formula  symmetry  system  method  remark  result
silver copper palladium oxide (AgCuPdO2)  P2  -  r2SCAN  -  largest atomic moment 0.58 μB; magnetisation 0.00 T; size of the spin polarisation at Fermi level 0.00 %
manganese gallium silicide (MnGaSi)  Pnma  (001) surface plane, spin-unpolarized  r2SCAN  -  surface energy 1.89 J/m2
gallium niobium tungsten sulfide (GaNbWS5)  Pm  -  r2SCAN+rVV10  -  computed least direct gap 0.62 eV
lead nickelate  R-3  -  r2SCAN+U  -  magnetic moment 0.00 μB/atom
lanthanum boride (La7B)  C2/m  -  r2SCAN  -  density 5.97 g/cm³; cohesive energy 4.29 eV/atom; states at Fermi level 0.92 per eV per atom
cubic perovskite strontium cobaltite  -  -  r2SCAN  -  shear modulus 76 GPa; Young's modulus 196 GPa
AgCu2AsO4  P-421c  -  r2SCAN+rVV10  -  computed band gap 1.16 eV
Nb2V5MnSiB4  P4cc  -  r2SCAN  the magnetic order is undecided  largest atomic moment 1.88 μB; magnetisation 0.04 T; size of the spin polarisation at Fermi level 30 %; lead of parallel spins over the best other order 2 meV per magnetic atom